{"formula": "water-solvated [Ca(H2SiO4)(H2O)6] complex", "case": "capped octahedral, singlet, ligand bound by 1 O, protonated at O ×2; ligand, in any protonation state: silicate", "xc": "ωB97M-V/SMD//B3LYP-D4 with no outer waters", "Wiberg bond order from Ca to the ligand's O": 0.06, "lowest Wiberg bond order from Ca to water": 0.04, "highest Wiberg bond order from Ca to water": 0.07}